Calculated properties

monoclinic WO3 [P2_1/c] / r2SCAN+U (remark: with a line 95% as strong at 100 cm⁻¹) / phonon frequency with the largest IR intensity: 602 1/cm